(101) surface of α-cristobalite SiO2 with 4.9 Q³ silanols/nm², band of the Si-O stretch of OH bonded to Si (mixed with the motion of the slab's own bonds; bend of OH bonded to Si; the higher in wavenumber of 2 such; one mode per cell) at the reacting site before the step B-O-H* + Hf(NMe2)4 → B-O-Hf(NMe2)3* + HNMe2 (earlier: BCl3 binds at O-H and loses Cl as HCl, then H2O replaces the grafted group's Cl with OH, releasing HCl (twice)), in-plane cell area of 1.6 nm²
functional: rev-vdW-DF2
remark: not checked against measurements
IIR per cell (E ⊥ surface): 0.3 km/mol